Computed values

When ordered Co2Ga0.5Al0.5Sn in Pmmm, No. 47 is calculated with GGA-PBEsol, the computed band gap Eg is 0.00 eV.
When PdNi4AlP in P4/mmm, No. 123 is calculated with HSE, the computed band gap Eg is 0.00 eV.
We ran HSE on Ca2ScTaO6 in P4/mmm, No. 123 and found that its computed band gap Eg is 4.50 eV.
When zincblende MgSe in F-43m, No. 216 is calculated with HSE, the computed band gap Eg is 3.63 eV. When it is measured, the band gap is 4.0 eV (zincblende).
When ordered Sc2GeBr1.5Cl0.5 in Cm, No. 8 is calculated with HSE06+D3(BJ) (remark: doubtful), the computed band gap Eg is 0.22 eV.
When AgBC4N4 in P-43m (-3% uniaxial strain along [001], other dimensions held) is calculated with r2SCAN+rVV10, the computed band gap Eg is 4.46 eV.
We ran HISS on ScZrN2 in P4/mmm, No. 123 (-1.5% [110] uniaxial strain) and found that its computed band gap Eg is 0.00 eV.
When FrTlI2 in R-3m, No. 166 is calculated with HSE, the computed band gap Eg is 3.74 eV.
When rhombohedral KNbO3 in R3m, No. 160 is calculated with r²SCAN, the computed band gap Eg is 2.74 eV.
When Ba2LiAuAs2 in P-6m2, No. 187 (+2% biaxial (10-10) strain at constant perpendicular cell length) is calculated with GGA-PBEsol, the computed band gap Eg is 0.00 eV.
When FrRb2Ag3As2 in R-3m, No. 166 is calculated with DD-r2SCANH, the computed band gap Eg is 2.20 eV.
We ran r2SCAN+D3(BJ) on As2OSeS in P1, No. 1 and found that its computed band gap Eg is 0.98 eV.
We ran GGA-PBEsol on gamma-TeO2 in P212121, No. 19 (shear strain of +4.5% between the [010] and [001] directions) and found that its computed band gap Eg is 2.89 eV. When unstrained TeO2 (amorphous) is measured, the optical gap is 3.37 eV.
When Pt2Cd in P-3m1, No. 164 is calculated with r2SCAN+SOC, the computed band gap Eg is 0.00 eV.
We ran RS-DDH on Cd5OTe4 in I-4m2, No. 119 and found that its computed band gap Eg is 1.11 eV.
We ran GGA-PBEsol on W3TiC4 in P-6m2 and found that its computed band gap Eg is 0.00 eV.